Simulation summary

With DFT-r2SCAN, we obtain for Pt3Ni5W4 [P2] a formation energy from the elements of -0.15 eV per atom.
With DFT-HSE06, we obtain for BaCuSi2O6 [I4/mmm] a formation energy from the elements of -2.59 eV per atom.
Calculations on Sn4Ce5 [P63/mcm] with DFT-r2SCAN yield a formation energy from the elements of -0.76 eV per atom.
Calculations on TaLi11RbSb3S16 [P21] with r2SCAN+rVV10 yield a formation energy from the elements of -1.07 eV per atom.
With r2SCAN+rVV10, we obtain for Pm2Sn2O7 [Fd-3m] a formation energy from the elements of -2.88 eV per atom.
With DFT-HSE06, we obtain for SnInZnCu3O6 [P21] a formation energy from the elements of -1.00 eV per atom.
With r2SCANh, we obtain for luzonite-type InGa3P4 [P-43m] a formation energy from the elements of -0.49 eV per atom.
Calculations on Cs3SbSe3 [P213] with r2SCAN+rVV10 yield a formation energy from the elements of -1.16 eV per atom.